{"compound": "Bi3IrS6", "space_group": "P21/m", "method": "r2SCAN+rVV10 shifted to the HSE06 gap", "principal refractive index at 589 nm (24° from a)": 3.51, "n(589 nm) at 11° from c": 3.81, "index of refraction along b at a wavelength of 589 nm": 4.04}
{"compound": "Rb4Zr6CCl18", "space_group": "C2/m", "method": "r2SCAN+rVV10 shifted to the HSE06 gap", "n(589 nm) at 29° from c": 1.81, "principal refractive index at 589 nm (55° from a)": 2.14, "index of refraction along b at a wavelength of 589 nm": 2.15}
{"compound": "K2GeSi3O9", "space_group": "P63/m", "method": "r2SCAN shifted to the HSE06 gap", "ordinary index no at 589 nm (E ⊥ c)": 1.62, "refractive index nc at 589 nm": 1.63}
{"compound": "Co(NO3)2·2H2O", "space_group": "P21/c", "method": "r2SCAN+U+rVV10 shifted to the HSE06 gap", "index of refraction at 589 nm almost perpendicular to the ab-plane": 1.57, "index of refraction along b at a wavelength of 589 nm": 1.72, "principal refractive index at 589 nm (5° from a)": 1.82}
{"compound": "Fe2B2O5", "space_group": "P1", "method": "r2SCAN+U shifted to the HSE06 gap", "principal refractive index at 589 nm (41° from a)": 1.74, "n(589 nm) at 39° from c": 1.81, "refractive index n at 14° from [010] (λ = 589 nm)": 1.85}
{"compound": "LiCd2GaS4", "space_group": "I-42m", "method": "r2SCAN shifted to the HSE06 gap", "ordinary index no at 589 nm (E ⊥ c)": 2.31, "refractive index nc at 589 nm": 2.33}
{"compound": "SrPdO2", "space_group": "Cmcm", "method": "r2SCAN shifted to the HSE06 gap", "real part of the refractive index for E ∥ a at 589 nm": 2.24, "index of refraction along b at a wavelength of 589 nm": 2.06, "refractive index nc at 589 nm": 2.44}
{"compound": "C8H7BaNO5", "space_group": "P-1", "method": "r2SCAN+rVV10 shifted to the HSE06 gap", "principal refractive index at 589 nm (19° from a)": 1.57, "refractive index n at 45° from [010] (λ = 589 nm)": 1.95, "n(589 nm) at 36° from c": 1.99}